GaAl<sub>2</sub>P<sub>2</sub>Sb in #156, +2% uniaxial strain parallel to [0001]; HSE06@PBE; calculated smallest direct gap: 1.232 eV
LiI in #225, ε<sub>biax</sub> = +0.75% in the (001) plane; HSE06@PBE; calculated electronic band gap: 5.25 eV [experiment: unstrained LiI (Fm-3m): band gap 6.0 eV]